{"compound": "C vacancy near the interface of SiO2 on 4H-SiC(11-20)", "system": "0.8 Å into the 4H-SiC from interface 2, at a site bonded to 1 O + 3 Si", "method": "HISS", "remark": "one site in one model; the defect moves or rebonds away from this site; includes a wider rearrangement of the stack; a charge may be bound only by the small cell; an unsure charge correction; the same calculation in HSE06 missed its lab check", "trap energy E_T − E_V for the 0/-3 transition, with E_V of 4H-SiC [eV]": 3.21}